{"compound": "heavily doped InSb (F-43m) with 1.56% substitution of Sb by Si ([Si] = 2.3×10²⁰ cm⁻³)", "system": "periodic array of neutral dopants, at the undoped r2SCAN+rVV10 lattice, site symmetry -43m", "method": "r2SCAN", "remark": "not checked against measurements", "average Si nearest-neighbor distance [Å]": 2.594, "displacement Δr of Si relative to the host lattice site [Å]": 0.00, "average first-nearest-neighbor (1NN) distance at the host site prior to substitution [Å]": 2.824}